DFT results

Formula, Symmetry, Case, Method, Lattice constant a [Å], Lattice constant c [Å], Mean distance from the doped site to its 4 nearest neighbours [Å], Change in volume per atom [%]
Sr2MgAu4Si3, P-4m2, "nickel-on-silicon substitution (4-fold site), substituted fraction x = 1/12", r²SCAN, 4.409, 10.59, 2.708, 0.059